Compound	System	Theory	Remark	TS bond length r(Zn–O), longest of 3 bonds broken in the reaction [Å]	Lower bound on the size of the imaginary frequency along the reaction coordinate at the TS [1/cm]
hydroxylated wurtzite ZnO(0001), OH_br density = 5.6 nm⁻² (br = bridging)	reaction OH* + EtOH → OEt* + H2O (surface group's replacement), 1.08 nm² cell	r2SCAN+rVV10	the polar slab has an unscreened field; the saddle covers only a later part of the step	3.95	64